HgCd4Mg3Te8 (Pm) / MACE-MPA-0 (machine-learned potential) / VRH shear modulus G: 12.25 GPa / Young's modulus E in the Hill approximation: 32.75 GPa / Poisson's ratio νH in the Hill approximation: 0.337 / polycrystalline P-wave velocity: 3.155 km s⁻¹ / shear sound speed (polycrystalline): 1.563 km s⁻¹ / Debye temperature derived from elastic moduli: 158.0 K
SrSnHf2O6 (P4/mmm) / DFT (PBEsol) / VRH shear modulus G: 94.28 GPa / Young's modulus E in the Hill approximation: 240.6 GPa / elastic constant C11: 363.1 GPa / elastic constant C12: 87.16 GPa / elastic constant C13: 85.26 GPa
CrTaNbC3 (I4mm) / SevenNet-l3i5 (machine-learned potential) / VRH shear modulus G: 151.2 GPa / Young's modulus E in the Hill approximation: 389.5 GPa / elastic constant C11: 542.1 GPa / elastic constant C12: 313.9 GPa / elastic constant C13: 120.7 GPa / elastic constant C33: 579.8 GPa
Al2In3Y2N7 (R3m) / PET-OMAD-S+D3(BJ) (machine-learned potential) / VRH shear modulus G: 101.2 GPa / Young's modulus E in the Hill approximation: 258.3 GPa / elastic constant C11: 333.6 GPa / elastic constant C12: 141.4 GPa / elastic constant C13: 100.9 GPa / elastic constant C33: 378.0 GPa